When TaNbN2 in Amm2 is calculated with HSE06, the formation energy is -1.24 eV/atom. We ran rMS-RPBEl on AuPtAg2Ba in I4mm, no. 107 and found that its formation energy is -0.32 eV/atom.